- SrPbTi2O6 in #25: DFT-LDA (remark: doubtful: it includes the strain energy of another functional's geometry) ΔH_f -3.0 eV atom⁻¹
- zeta-Nb2O5: DFT (PBE) ΔH_f -2.7 eV atom⁻¹; vs observed: Nb2O5 (phase not stated): formation enthalpy = -1905.8 kJ/mol
- ordered Cd0.5Zn0.5Se0.5Te0.5 in #160: DFT-LDA ΔH_f -0.4 eV atom⁻¹
- Ga2Te3 in #166: PET-OMAD-S (machine-learned potential) (remark: doubtful: it includes the strain energy of another functional's geometry) ΔH_f -0.2 eV atom⁻¹; vs observed: Ga2Te3 (F-43m): formation enthalpy = -193 kJ/mol (298 K, calorimetry)
- Mo2Ti2CN3 in #25: DFT (PBE) ΔH_f -0.8 eV atom⁻¹
- RbLaMnO3 in #12: PBE+U ΔH_f -2.5 eV atom⁻¹
- Zr3CN2 in #12: MACE-MPA-0 (machine-learned potential) ΔH_f -1.5 eV atom⁻¹
- HfTi2TaN4 in #10: PET-OMat-S (machine-learned potential) ΔH_f -1.6 eV atom⁻¹
- Ca3CdF8 in #221: PET-MAD-S 1.6 (machine-learned potential) ΔH_f -3.8 eV atom⁻¹
- ordered Hf0.5Zr0.5WRe in #44: SevenNet-0 (machine-learned potential) ΔH_f -0.3 eV atom⁻¹
- Eu2Ru5Si9 in I4/mmm: PBE+U ΔH_f -0.3 eV atom⁻¹
- cubic perovskite LiBaF3: DFT (PBEsol) ΔH_f -3.5 eV atom⁻¹
- L12 CuNi3: DFT (PBEsol) ΔH_f 0.0 eV atom⁻¹
- Ba2BiTaO6 in R-3: DFT (PBEsol) ΔH_f -2.7 eV atom⁻¹
- Pd4Ge2Si3 in Amm2: r2SCAN meta-GGA ΔH_f -0.1 eV atom⁻¹
- NaCuSe in #129: DFT (PBEsol) ΔH_f -0.6 eV atom⁻¹
- LiNa2CuSe2 in #187: DFT-LDA (remark: doubtful: it includes the strain energy of another functional's geometry) ΔH_f -0.9 eV atom⁻¹
- CrBi2SnO6 in #146: DFT (PBEsol) ΔH_f -1.4 eV atom⁻¹
- RbCdSb in #129: vdW-DF-cx ΔH_f -0.5 eV atom⁻¹
- BiMn7O12 in #8: PBE+U ΔH_f -1.9 eV atom⁻¹
- MgCoO2 in R-3m: DFT (PBEsol) ΔH_f -1.7 eV atom⁻¹
- ordered ZrSi1.5Ge0.5C2 in #156: LAK (remark: doubtful: it includes the strain energy of another functional's geometry) ΔH_f -0.1 eV atom⁻¹
- Au2CdInSn in #187: PBE+D3(BJ) ΔH_f -0.2 eV atom⁻¹
- ordered Sn0.0625Ge0.0625Si0.875 in #111: r2SCAN meta-GGA (remark: doubtful: it includes the strain energy of another functional's geometry) ΔH_f 0.0 eV atom⁻¹
- GeTiO3 in Pm-3m: SevenNet-l3i5 (machine-learned potential) ΔH_f -1.9 eV atom⁻¹
- Sn2TeO5 in #15: SevenNet-0 (machine-learned potential) ΔH_f -1.2 eV atom⁻¹
- NbP in #194: r2SCAN meta-GGA ΔH_f -0.7 eV atom⁻¹
- Fe5Co3 in #229: WC (remark: doubtful: it includes the strain energy of another functional's geometry) ΔH_f 0.0 eV atom⁻¹
- TaNbV3Mn in #160: DFT-LDA (remark: doubtful: it includes the strain energy of another functional's geometry) ΔH_f -0.2 eV atom⁻¹
- NbCo6Ge6 in #191: MACE-MPA-0 (machine-learned potential) ΔH_f -0.2 eV atom⁻¹
- Mg2PdIn in #216: r2SCAN meta-GGA ΔH_f -0.4 eV atom⁻¹
- Co2NiPt2CuAl6 in #25: DFT (PBE) (remark: doubtful: it includes the strain energy of another functional's geometry) ΔH_f -0.6 eV atom⁻¹